Calculated properties

HSE06 predicts that Mg5SbZn3S9 (space group P1) (middle pair) has an a-axis length of 8.742 angstrom, a lattice parameter b of 8.869 angstrom, a c lattice constant of 11.45 angstrom and a shortest Sb–Sb distance of 4.684 angstrom.

HSE06 gives Rb2SbSnH (space group #11) an a-axis length of 7.204 angstrom, a lattice parameter b of 4.462 angstrom, a c lattice constant of 11.35 angstrom, a crystallographic density Dx of 3.847 g/cm3, a ⟨dNN⟩ of 2.497 angstrom and a cell angle beta (conventional cell) of 102.5 °.